Simulation summary

Formula & Space group & Functional & Remark & Aggregate compressional wave velocity V_P [km/s] & Transverse elastic wave velocity in the polycrystal [km/s] & θ_D from elastic constants [K] \\
\hline
pseudocubic Si3P4 & P-43m, No. 215 & PET-OMAD-S (machine-learned potential) & - & 7.220 & 4.387 & 548.9 \\
YK2O6I & Fm-3m, No. 225 & MACE-MPA-0 (machine-learned potential) & - & 6.710 & 3.892 & 526.1 \\
Sn2Sr3BaS8 & C2, No. 5 & DFT (PBEsol) & - & 3.666 & 2.045 & 224.8 \\
GaIrBe4 & F-43m, No. 216 & PET-OMAD-S (machine-learned potential) & - & 6.233 & 3.809 & 590.5 \\
RhFe2V & I4/mmm, No. 139 & DFT (PBEsol) & doubtful & 6.045 & 3.465 & 504.5 \\
Al4NbTi3 & Pm, No. 6 & HSE06 hybrid DFT & - & 7.369 & 4.246 & 556.0 \\
NiIrWMo & Fmmm, No. 69 & HSE06 hybrid DFT & - & 5.679 & 3.040 & 421.0 \\
Co2AlSi & Fm-3m & MACE-MPA-0 (machine-learned potential) & - & 7.460 & 3.919 & 589.5 \\
BiLi4K2As & Pmm2, No. 25 & PBEsol+D3(BJ) & - & 3.393 & 2.019 & 232.0 \\
CoNiS2 & R-3m, No. 166 & DFT (PBEsol) & - & 5.673 & 2.629 & 360.5 \\
Cd5PbTe3S3 & P1, No. 1 & DFT (PBEsol) & - & 3.240 & 1.442 & 155.6 \\
Mo2Nb & Fd-3m, No. 227 & SevenNet-l3i5 (machine-learned potential) & - & 5.854 & 2.315 & 301.7 \\
AlRu4Ge3 & Im-3m, No. 229 & DFT (PBEsol) & - & 6.016 & 3.080 & 433.1 \\
SnAlAg & F-43m, No. 216 & PET-OMat-S (machine-learned potential) & - & 3.455 & 1.140 & 136.8 \\
CrV3Mo2Nb2C4 & I4mm, No. 107 & DFT (PBEsol) & - & 7.965 & 4.583 & 672.9 \\
Mg2Cd2STe2Se & Amm2, No. 38 & DFT (PBEsol) & - & 3.746 & 1.762 & 191.6 \\
Ba2TiPtO6 & Fm-3m & PET-OMat-S (machine-learned potential) & - & 5.927 & 3.305 & 462.4 \\
Pd3Si & Pm-3m, No. 221 & MACE-MPA-0 (machine-learned potential) & - & 5.338 & 2.708 & 370.1 \\
InAl4As4Sb & Imm2 & r2SCAN meta-GGA & - & 5.296 & 3.006 & 339.5 \\
Al2Ga2As3Sb & Cmm2, No. 35 & DFT (PBEsol) & - & 4.985 & 2.845 & 325.4 \\
ZrCa6O8 & Fm-3m, No. 225 & PET-OMat-S (machine-learned potential) & - & 7.185 & 4.265 & 572.0 \\
Pt2SnS2Te3Se & Cm, No. 8 & rVV10 & - & 3.175 & 1.792 & 202.9 \\
SnSr6SiNF & F-43m, No. 216 & SG4 & - & 4.460 & 2.787 & 305.0 \\
LuAu4In & Cmmm & DFT (PBEsol) & - & 3.316 & 1.495 & 189.0 \\